Calculated properties

[PET-OMAD-S (machine-learned potential)] (11-20)-oriented C1 N1 Ta2 surface (P3m1, #156), d_slab = 8.1 Å: surface energy = 1.9 J/m2
[PET-MAD-S 1.6 (machine-learned potential)] wurtzite MgSe (P63mc), (10-10) surface, 14.6 Å film: surface energy = 0.5 J/m2
[DFT-PBE] (010)-oriented ordered Ta0.5Nb0.5N surface (Pmc21, #26), d_slab = 11.5 Å: surface energy = 1.0 J/m2
[DFT (r2SCAN)] (0001)-oriented O2 Sn1 surface (P3121, #152), d_slab = 10.4 Å (remark: doubtful: it includes the strain energy of another functional's geometry): surface energy = 0.7 J/m2
[DFT-PBEsol] (100)-oriented La2 Sb1 surface (I4/mmm, #139), d_slab = 4.7 Å (remark: doubtful: it includes the strain energy of another functional's geometry): surface energy = 1.0 J/m2
[DFT-PBE] (001)-oriented B1 YSb surface, d_slab = 18.4 Å (remark: doubtful: it includes the strain energy of another functional's geometry): surface energy = 0.5 J/m2
[DFT-PBEsol] SnGeO4 (Cmmm), (100) surface, 6.5 Å film: surface energy = 1.0 J/m2
[DFT (r2SCAN)] (100)-oriented ordered AlSe0.5S0.5 surface (Pmn21, #31), d_slab = 3.7 Å (remark: doubtful: it includes the strain energy of another functional's geometry): surface energy = 0.5 J/m2
[DFT-PBEsol] (001)-oriented rocksalt InP surface (Fm-3m, #225), d_slab = 16.4 Å: surface energy = 0.5 J/m2; vs experimental value: InP (F-43m): surface energy 0.86 J/m² (single crystal, (110) face, indentation bend fracture)
[PBE+D3(BJ)] Ca2ZnN2 (I4/mmm), (110) surface, 10.0 Å film (remark: doubtful: it includes the strain energy of another functional's geometry): surface energy = 0.9 J/m2
[PBE+D3(BJ)] In2AlPSb2 (Cm), (010) surface, 4.4 Å film (remark: doubtful: it includes the strain energy of another functional's geometry): surface energy = 0.6 J/m2
[DFT-PBE] (100)-oriented Al2 Ni1 Pt1 surface (Pmn21, #31), d_slab = 8.3 Å: surface energy = 1.6 J/m2
[DFT-PBE] (001)-oriented trirutile MgTa2O6 surface, d_slab = 13.8 Å (remark: doubtful: it includes the strain energy of another functional's geometry): surface energy = 2.0 J/m2
[MACE-MPA-0 (machine-learned potential)] (110)-oriented Hf1 S4 Sn1 surface (Imma, #74), d_slab = 5.2 Å: surface energy = 0.4 J/m2
[optB88-vdW] (100)-oriented Mo1 N1 Ti1 surface (I-4m2, #119), d_slab = 6.3 Å (remark: doubtful: it includes the strain energy of another functional's geometry): surface energy = 2.1 J/m2
[DFT-PBEsol] (100)-oriented Co1 Ni1 Si4 surface (Pmmn, #59), d_slab = 3.8 Å: surface energy = 1.7 J/m2
[DFT-PBE] (11-20)-oriented Au2 Ba1 surface (P6/mmm, #191), d_slab = 7.2 Å (remark: doubtful: it includes the strain energy of another functional's geometry): surface energy = 0.6 J/m2
[MACE-MPA-0 (machine-learned potential)] (11-20)-oriented Li1 Rh1 surface (P-6m2, #187), d_slab = 7.9 Å: surface energy = 1.5 J/m2
[DFT (LDA)] (010)-oriented FeB-type TiSi surface, d_slab = 9.1 Å (remark: doubtful: it includes the strain energy of another functional's geometry): surface energy = 2.3 J/m2
[DFT-PBEsol] (10-11)-oriented Li2 N2 Sn1 surface (P-3m1, #164), d_slab = 5.1 Å (remark: doubtful: it includes the strain energy of another functional's geometry): surface energy = 0.9 J/m2
[DFT (LDA)] (11-20)-oriented C2 Hf1 Si1 surface (R3m, #160), d_slab = 9.9 Å (remark: doubtful: it includes the strain energy of another functional's geometry): surface energy = 1.7 J/m2
[revPBE] (111)-oriented Cu3Au-type Ni3Pt surface, d_slab = 4.2 Å (remark: doubtful: it includes the strain energy of another functional's geometry): surface energy = 1.6 J/m2
[PET-MAD-S 1.6 (machine-learned potential)] (0001)-oriented alpha-quartz SiO2 surface, d_slab = 18.4 Å: surface energy = 2.5 J/m2; vs experimental value: SiO2 (quartz, P3121): mean surface energy 0.78 J/m² (powder)
[DFT-PBEsol] (100)-oriented Co1 Cu4 surface (C2/m, #12), d_slab = 7.3 Å: surface energy = 2.1 J/m2
[DFT-PBE] La2CdSnO6 (P21/c), (001) surface, 6.0 Å film (remark: doubtful: it includes the strain energy of another functional's geometry): surface energy = 0.9 J/m2
[PW91] (001)-oriented B20 MnSi surface, d_slab = 6.8 Å (remark: doubtful: it includes the strain energy of another functional's geometry): surface energy = 2.0 J/m2
[PET-OMat-S (machine-learned potential)] (010)-oriented Co1 Fe1 surface (Cmmm, #65), d_slab = 8.0 Å: surface energy = 2.3 J/m2
[SevenNet-l3i5 (machine-learned potential)] (100)-oriented Nb1 O4 V1 surface (Imm2, #44), d_slab = 5.9 Å: surface energy = 0.4 J/m2
[RPBE] (001)-oriented anatase HfO2 surface (I41/amd, #141), d_slab = 13.1 Å (remark: doubtful: it includes the strain energy of another functional's geometry): surface energy = 1.0 J/m2
[DFT-PBE] (100)-oriented Ge2 Ir1 Ni1 surface (Pmn21, #31), d_slab = 7.3 Å: surface energy = 1.5 J/m2
[DFT (r2SCAN)] CaCdGeP2 (P63mc), (11-20) surface, 7.9 Å film (remark: doubtful: it includes the strain energy of another functional's geometry): surface energy = 0.7 J/m2
[SevenNet-l3i5 (machine-learned potential)] ferruccite (NaBF4), (001) slab, d_slab = 6.9 Å: surface energy = 0.2 J/m2